Computed values

Hf2ZrS2TeSe3 (Cm); PET-MAD-S 1.6 (machine-learned potential) (remark: doubtful: it includes the strain energy of another functional's geometry); energy relative to the composition-weighted average of Hf2ZrS2Se4 and Hf2ZrS2Te4 in their C2/m forms: -0.582 meV/atom